## adlayer of acac on Ni-terminated δ-Ni2Si(100) (axes b < a < c), 1.57 nm² cell, acac: acetylacetonate
rev-vdW-DF2 results
work function for an areal density of 3.2 adsorbates per nm²: 2.93 eV
mean atoms-in-molecules (Bader) net charge per adsorbate at 3.2 per square nanometre: -0.86 e
work function for an areal density of 3.8 adsorbates per nm²: 2.94 eV
mean atoms-in-molecules (Bader) net charge per adsorbate at 3.8 per square nanometre: -0.81 e
work function for an areal density of 4.5 adsorbates per nm²: 3.81 eV
mean atoms-in-molecules (Bader) net charge per adsorbate at 4.5 per square nanometre: -0.77 e

## Nb adatom on free-standing monovacancy graphene (one C atom missing), where it lands, in a periodic sheet of 71 atoms
r2SCAN+rVV10 results
Φ (atom side): 3.49 eV

## bare W(110) surface, inhibitor layer of tris(dimethylamino)(methyl)silane (bound by SiMe(NMe2)3 → SiC5H15N2* + C2H6N*), 1.48 nm² cell, 0.7 molecules per nm²
r2SCAN+rVV10 results
work function Φ: 3.48 eV

## initially bare Ag(111), after adsorbing 4.6 Cl per nm², 0.86 nm² cell
rev-vdW-DF2//r2SCAN+rVV10 results
remark: r2SCAN+rVV10 missed its lab check on level shifts
work function Φ: 5.92 eV
work function shift with respect to the unmodified surface: 1.18 eV

## an adlayer of atomic Br on Si-terminated TiSi(210) (axes b < c < a), 0.97 nm² cell
rev-vdW-DF2 results
remark: at best metastable in rev-vdW-DF2; may be far too high, as forms that rebuild the surface were set aside
work function for an areal density of 12.3 adsorbates per nm²: 5.78 eV
mean atoms-in-molecules (Bader) net charge per adsorbate at 12.3 per square nanometre: -0.39 e

## adsorbed layer of Co atoms on Al/Co-terminated CoAl(110), 0.91 nm² cell
rev-vdW-DF2 results
remark: lies above a mixture of thinner and denser layers in rev-vdW-DF2
work function for an areal density of 13.2 adsorbates per nm²: 4.93 eV
mean atoms-in-molecules (Bader) net charge per adsorbate at 13.2 per square nanometre: -0.27 e
work function for an areal density of 15.4 adsorbates per nm²: 5.00 eV
mean atoms-in-molecules (Bader) net charge per adsorbate at 15.4 per square nanometre: -0.24 e

## CN adlayer on Si-terminated Mo3Si(110), 1.35 nm² cell
rev-vdW-DF2 results
remark: the surface itself rearranges; at best metastable in rev-vdW-DF2; may be far too high, as forms that rebuild the surface were set aside
work function for an areal density of 13.3 adsorbates per nm²: 8.06 eV
mean atoms-in-molecules (Bader) net charge per adsorbate at 13.3 per square nanometre: -1.09 e

## bare Mo(110) surface, full inhibitor layer of ethanethiol (bound by EtSH → C2H5S* + ½ H2), 1.54 nm² cell, 5.9 molecules per nm²
r2SCAN+rVV10 results
work function Φ: 2.60 eV

## SiCl adlayer on Si-terminated NiSi2(111), 1.15 nm² cell
rev-vdW-DF2 results
remark: the surface itself rearranges; at best metastable in rev-vdW-DF2
work function for an areal density of 11.3 adsorbates per nm²: 5.60 eV
mean atoms-in-molecules (Bader) net charge per adsorbate at 11.3 per square nanometre: 0.03 e

## CH3CH(CH2)CH3 adlayer on Al-terminated RuAl(100), 1.07 nm² cell
rev-vdW-DF2 results
work function for an areal density of 0.9 adsorbates per nm²: 3.54 eV
mean atoms-in-molecules (Bader) net charge per adsorbate at 0.9 per square nanometre: -0.84 e
work function for an areal density of 1.9 adsorbates per nm²: 3.64 eV
mean atoms-in-molecules (Bader) net charge per adsorbate at 1.9 per square nanometre: -0.83 e
work function for an areal density of 2.8 adsorbates per nm²: 3.69 eV
mean atoms-in-molecules (Bader) net charge per adsorbate at 2.8 per square nanometre: -0.82 e

## K (single atom) / free-standing pristine 1L 1H-TaS2, where it lands, in a periodic sheet of 48 atoms
rev-vdW-DF2 results
Φ (atom side): 4.56 eV

## coherent epitaxial Al film on Ag(110), 2 monolayers
r2SCAN+rVV10 results
work function Φ: 4.32 eV
min. distance, first deposited layer to substrate silver atoms: 2.84 Å
mean Bader charge per first-layer atom: 0.48 e
absolute Hirshfeld spin moment per atom of the top layer: 0.00 μ_B

## one cadmium atom on a free-standing graphene sheet with a four-atom vacancy (a carbon atom and its three bonded neighbours removed), where it lands, in a periodic sheet of 68 atoms
r2SCAN+rVV10 results
Φ (atom side): 4.95 eV

## atomic Cl adlayer on the Si-terminated ZrSi2(021) surface (c < a < b), 0.92 nm² cell
rev-vdW-DF2 results
remark: the surface itself rearranges; lies above a mixture of thinner and denser layers in rev-vdW-DF2
work function for an areal density of 7.6 adsorbates per nm²: 5.21 eV
mean atoms-in-molecules (Bader) net charge per adsorbate at 7.6 per square nanometre: -0.70 e

## ruthenium (0001) surface with adsorbed CH2CHCH2, 1.02 nm² cell
rev-vdW-DF2 results
work function for an areal density of 3.9 adsorbates per nm²: 3.78 eV
mean atoms-in-molecules (Bader) net charge per adsorbate at 3.9 per square nanometre: -0.42 e
work function for an areal density of 4.9 adsorbates per nm²: 3.91 eV
mean atoms-in-molecules (Bader) net charge per adsorbate at 4.9 per square nanometre: -0.38 e
work function for an areal density of 5.9 adsorbates per nm²: 3.87 eV
mean atoms-in-molecules (Bader) net charge per adsorbate at 5.9 per square nanometre: -0.36 e

## NbP (niobium monophosphide) (#109), freestanding nanowire (growth direction [110], diameter 0.66 nm), 10 atoms per repeat, as Nb5P5
DFT-r2SCAN results
remark: this method missed its lab check on elements' work functions; partly reconstructed from the ideal cut
work function: 4.41 eV